Computed values

Crystal	Symmetry	Theory	Result
La3NiPd2	P21/m	DFT (r2SCAN)	E_form -0.6 eV atom⁻¹
ScZrInAl intermetallic	P4mm, no. 99	DFT (r2SCAN)	real relative permittivity (n² − k²) at 633 nm 2.2; Im(ε) at 633 nm 17